{"compound": "Cu5As2", "space_group": "Ibam", "system": "r2SCAN structure, axes c < a < b", "method": "r2SCAN with spin–orbit coupling", "Sharvin conductance per unit area through the (001) plane [×10¹⁵ S/m²]": 0.524, "Sharvin conductance per unit area through the (100) plane [×10¹⁵ S/m²]": 0.552, "Sharvin conductance per unit area through the (010) plane [×10¹⁵ S/m²]": 0.539, "Sharvin conductance per unit area through the (110) plane [×10¹⁵ S/m²]": 0.550, "Sharvin conductance per unit area through the (101) plane [×10¹⁵ S/m²]": 0.543, "Sharvin conductance per unit area through the (011) plane [×10¹⁵ S/m²]": 0.519}
{"compound": "B2Cu5Pd5", "space_group": "F-43m", "system": "at the r2SCAN equilibrium geometry", "method": "r2SCAN with spin–orbit coupling", "Sharvin conductance per unit area through the (001) plane [×10¹⁵ S/m²]": 0.315, "Sharvin conductance per unit area through the (110) plane [×10¹⁵ S/m²]": 0.334, "Sharvin conductance per unit area through the (111) plane [×10¹⁵ S/m²]": 0.336}
{"compound": "ScNiSn", "space_group": "Pnma", "system": "r2SCAN structure, axes b < a < c", "method": "DFT (PBEsol)", "Sharvin conductance per unit area through the (001) plane [×10¹⁵ S/m²]": 0.319, "Sharvin conductance per unit area through the (100) plane [×10¹⁵ S/m²]": 0.439, "Sharvin conductance per unit area through the (010) plane [×10¹⁵ S/m²]": 0.516, "Sharvin conductance per unit area through the (110) plane [×10¹⁵ S/m²]": 0.491, "Sharvin conductance per unit area through the (101) plane [×10¹⁵ S/m²]": 0.401, "Sharvin conductance per unit area through the (011) plane [×10¹⁵ S/m²]": 0.479}
{"compound": "cubic zirconium monophosphide", "system": "at the r2SCAN equilibrium geometry", "method": "HSE06 hybrid DFT", "Sharvin conductance per unit area through the (001) plane [×10¹⁵ S/m²]": 0.693, "Sharvin conductance per unit area through the (110) plane [×10¹⁵ S/m²]": 0.790, "Sharvin conductance per unit area through the (111) plane [×10¹⁵ S/m²]": 0.838}
{"compound": "B2 osmium monosilicide", "method": "RPBE", "remark": "not checked against measurements", "Sharvin conductance per unit area through the (001) plane [×10¹⁵ S/m²]": 0.464, "Sharvin conductance per unit area through the (110) plane [×10¹⁵ S/m²]": 0.493, "Sharvin conductance per unit area through the (111) plane [×10¹⁵ S/m²]": 0.508, "ballistic conductance per area, mean over all planes [×10¹⁵ S/m²]": 0.491}
{"compound": "Hf3Sb", "space_group": "I-4", "system": "r2SCAN structure", "method": "r2SCAN meta-GGA", "Sharvin conductance per unit area through the (001) plane [×10¹⁵ S/m²]": 0.210, "Sharvin conductance per unit area through the (100) plane [×10¹⁵ S/m²]": 0.131, "Sharvin conductance per unit area through the (110) plane [×10¹⁵ S/m²]": 0.135, "Sharvin conductance per unit area through the (101) plane [×10¹⁵ S/m²]": 0.200, "Sharvin conductance per unit area through the (111) plane [×10¹⁵ S/m²]": 0.194}
{"compound": "La2BiO2", "space_group": "I4/mmm", "system": "r2SCAN structure", "method": "LAK", "Sharvin conductance per unit area through the (001) plane [×10¹⁵ S/m²]": 0.00838, "Sharvin conductance per unit area through the (100) plane [×10¹⁵ S/m²]": 0.282, "Sharvin conductance per unit area through the (110) plane [×10¹⁵ S/m²]": 0.367, "Sharvin conductance per unit area through the (101) plane [×10¹⁵ S/m²]": 0.271, "Sharvin conductance per unit area through the (111) plane [×10¹⁵ S/m²]": 0.359}
{"compound": "titanium diphosphide (TiP2)", "space_group": "Pnma", "system": "after r2SCAN structural relaxation, unit cell with b < a < c", "method": "r2SCAN meta-GGA", "Sharvin conductance per unit area through the (001) plane [×10¹⁵ S/m²]": 0.127, "Sharvin conductance per unit area through the (100) plane [×10¹⁵ S/m²]": 0.202, "Sharvin conductance per unit area through the (010) plane [×10¹⁵ S/m²]": 0.215, "Sharvin conductance per unit area through the (110) plane [×10¹⁵ S/m²]": 0.218, "Sharvin conductance per unit area through the (101) plane [×10¹⁵ S/m²]": 0.187, "Sharvin conductance per unit area through the (011) plane [×10¹⁵ S/m²]": 0.205}
{"compound": "MoPt2", "space_group": "Immm", "method": "r2SCAN with spin–orbit coupling", "remark": "not checked against measurements; the lattice has imaginary phonons at 295 K in one or more functionals", "Sharvin conductance per unit area through the (111) plane [×10¹⁵ S/m²]": 1.01, "ballistic conductance per area, mean over all planes [×10¹⁵ S/m²]": 0.838}
{"compound": "Ge2Ru2Sr", "space_group": "I4/mmm", "system": "at the r2SCAN equilibrium geometry", "method": "r2SCAN with spin–orbit coupling", "Sharvin conductance per unit area through the (001) plane [×10¹⁵ S/m²]": 0.228, "Sharvin conductance per unit area through the (100) plane [×10¹⁵ S/m²]": 0.284, "Sharvin conductance per unit area through the (110) plane [×10¹⁵ S/m²]": 0.291, "Sharvin conductance per unit area through the (101) plane [×10¹⁵ S/m²]": 0.292, "Sharvin conductance per unit area through the (111) plane [×10¹⁵ S/m²]": 0.294}
{"compound": "CGaSc3", "space_group": "Pm-3m", "system": "at the r2SCAN equilibrium geometry", "method": "r2SCAN with spin–orbit coupling", "remark": "its Fermi surface is small, so slight doping could change this greatly", "Sharvin conductance per unit area through the (001) plane [×10¹⁵ S/m²]": 0.0313, "Sharvin conductance per unit area through the (110) plane [×10¹⁵ S/m²]": 0.0284, "Sharvin conductance per unit area through the (111) plane [×10¹⁵ S/m²]": 0.0291}
{"compound": "PPd5Zn", "space_group": "P4/mmm", "method": "DFT (PBEsol)", "remark": "not checked against measurements", "Sharvin conductance per unit area through the (001) plane [×10¹⁵ S/m²]": 0.576, "Sharvin conductance per unit area through the (100) plane [×10¹⁵ S/m²]": 0.447, "Sharvin conductance per unit area through the (110) plane [×10¹⁵ S/m²]": 0.488, "Sharvin conductance per unit area through the (101) plane [×10¹⁵ S/m²]": 0.512, "Sharvin conductance per unit area through the (111) plane [×10¹⁵ S/m²]": 0.510, "ballistic conductance per area, mean over all planes [×10¹⁵ S/m²]": 0.520}
{"compound": "C5Y4", "space_group": "Pbam", "system": "crystal structure from r2SCAN, cell edges c, a, b in order of increasing length", "method": "LAK", "Sharvin conductance per unit area through the (001) plane [×10¹⁵ S/m²]": 0.395, "Sharvin conductance per unit area through the (100) plane [×10¹⁵ S/m²]": 0.290, "Sharvin conductance per unit area through the (010) plane [×10¹⁵ S/m²]": 0.312, "Sharvin conductance per unit area through the (110) plane [×10¹⁵ S/m²]": 0.312, "Sharvin conductance per unit area through the (101) plane [×10¹⁵ S/m²]": 0.391, "Sharvin conductance per unit area through the (011) plane [×10¹⁵ S/m²]": 0.398}
{"compound": "hafnium diantimonide (HfSb2)", "space_group": "Pnnm", "system": "crystal structure from r2SCAN, cell edges c, a, b in order of increasing length", "method": "HSE06 hybrid DFT", "Sharvin conductance per unit area through the (001) plane [×10¹⁵ S/m²]": 0.0837, "Sharvin conductance per unit area through the (100) plane [×10¹⁵ S/m²]": 0.0629, "Sharvin conductance per unit area through the (010) plane [×10¹⁵ S/m²]": 0.0925, "Sharvin conductance per unit area through the (110) plane [×10¹⁵ S/m²]": 0.0732, "Sharvin conductance per unit area through the (101) plane [×10¹⁵ S/m²]": 0.0822, "Sharvin conductance per unit area through the (011) plane [×10¹⁵ S/m²]": 0.0859}
{"compound": "Ir3Lu2Si5", "space_group": "Ibam", "system": "crystal structure from r2SCAN, cell edges c, a, b in order of increasing length", "method": "r2SCAN with spin–orbit coupling", "Sharvin conductance per unit area through the (111) plane [×10¹⁵ S/m²]": 0.209}
{"compound": "NiSi3Y", "space_group": "Cmmm", "system": "r2SCAN-optimized geometry with lattice parameters a < c < b", "method": "DFT (PBEsol)", "Sharvin conductance per unit area through the (001) plane [×10¹⁵ S/m²]": 0.430, "Sharvin conductance per unit area through the (100) plane [×10¹⁵ S/m²]": 0.458, "Sharvin conductance per unit area through the (010) plane [×10¹⁵ S/m²]": 0.225, "Sharvin conductance per unit area through the (110) plane [×10¹⁵ S/m²]": 0.452, "Sharvin conductance per unit area through the (101) plane [×10¹⁵ S/m²]": 0.422, "Sharvin conductance per unit area through the (011) plane [×10¹⁵ S/m²]": 0.424}